Simulation summary

Q: What does r²SCAN give for samarium hydroxysulfate (Sm(SO4)(OH)) in P2_1/c?
A: The highest LO frequency of the IR-active modes is 3683 cm^-1.

Task: estimate the HSE06 with spin–orbit coupling result for holes in GaAsO4 in C2221 (remark: The holes are so heavy that they may hop rather than move in bands, which the calculation assumes).
Answer: highest power factor normalised by the relaxation time at 300 K 13 ×10¹⁰ W/(m K² s), highest power factor normalised by the relaxation time at 600 K 15 ×10¹⁰ W/(m K² s) and highest power factor normalised by the relaxation time at 900 K 15 ×10¹⁰ W/(m K² s)

Task: estimate the r²SCAN with spin–orbit coupling result for Ag2SiP2 in I-42d (remark: The undoped crystal's own electrons and holes change the coefficient by 10 μV/K or more up to 10¹⁸ per cm³ at 600 K and up to 10¹⁹ at 900 K, and the second set's often at heavier doping and lower temperature too. Those values, of which some even have their sign reversed, hang on the gap, and on giving electrons and holes the same relaxation time. r2SCAN usually makes a gap too narrow. HSE06 gives these bands a gap of 0.62 eV).
Answer: undoped Seebeck coefficient at 300 K -132 μV/K, undoped Seebeck coefficient at 600 K -97 μV/K and undoped Seebeck coefficient at 900 K -88 μV/K

Q: What does r²SCAN give for Ba3Ta2O7 (barium tantalum oxide) in I4/mmm?
A: The wavenumber shift per unit pressure of the highest-lying mode is 8.2 cm-1/GPa, the mode gamma of the highest-energy phonon is 2.17, the minimum mode Grüneisen parameter for frequencies at or above 50 cm-1 is 0.03 and the elastic bulk modulus is 147 GPa.

Q: What does r²SCAN give for Sr2ZnHfS5 in Cmc21?
A: The spontaneous polarization Ps is 28.1 μC cm⁻², the upper limit of the energy barrier to polarisation reversal is 68.8 meV atom⁻¹, the upper bound to the double-well depth of the polar distortion is 68.8 meV atom⁻¹, the upper bound on the ideal switching field is 33.0 MV/cm and the total-energy difference E(nonpolar reference) − E(polar) is 68.8 meV atom⁻¹.

Task: estimate the r²SCAN with spin–orbit coupling result for n-type carriers in pyrite-type ruthenium disulphide in Pa-3 (remark: The undoped crystal's own electrons and holes change the coefficient by 10 μV/K or more up to 10¹⁸ per cm³ at 900 K, and the second set's often at heavier doping and lower temperature too. Those values hang on the gap, and on giving electrons and holes the same relaxation time. r2SCAN usually makes a gap too narrow. HSE06 gives these bands a gap of 1.72 eV).
Answer: thermoelectric power (TEP) at 300 K with doping of 1e+18 per cubic centimetre -367 μV/K, thermoelectric power (TEP) at 300 K with doping of 1e+19 per cubic centimetre -180 μV/K and thermoelectric power (TEP) at 300 K with doping of 1e+20 per cubic centimetre -53 μV/K

Task: estimate the r²SCAN result for baddeleyite titania.
Answer: 1D u_rms(Ti) at 0 K 0.037 angstrom and 1D u_rms(O) at 0 K 0.052 angstrom

Q: What does r²SCAN give for La3Rh2 in R-3?
A: The saturation magnetization is 0.017 T and the spin polarisation at the Fermi level is 11 %.

Task: estimate the r²SCAN result for Sc3GaO6 (scandium gallium oxide) in Cmc2_1 (calculated at 300 K).
Answer: wavenumber below which modes carry 50% of the heat in a polycrystal with 100 nm grains 91 cm^-1 and wavenumber below which modes carry 90% of the heat in a polycrystal with 100 nm grains 278 cm^-1

Task: estimate the r²SCAN result for YAgW2O8 (yttrium silver tungsten oxide) in C2/m.
Answer: hole polaron coupling constant (Froehlich alpha) 5.76 and ⟨ħω_LO⟩ 52 meV

Q: What does r²SCAN give for Ca2MgN2 (calcium magnesium nitride) in P2_1/c (calculated at 300 K)?
A: The κL is 6.9 W/mK, the isotopically pure κph is 7.0 W/mK, the lattice thermal conductivity at a grain size of 100 nm is 4.4 W/mK, the lattice contribution to the thermal diffusivity is 3.2 mm²/s, the CV is 2.17 MJ/(m³ K) and the heat-capacity-weighted phonon–phonon linewidth in per cent of frequency is 2.5.

Q: What does r²SCAN and HSE06 give for Zn2AlCr3S8 (zinc aluminum chromium sulfide) in R-3m?
A: The highest LO frequency of the IR-active modes is 420 cm^-1.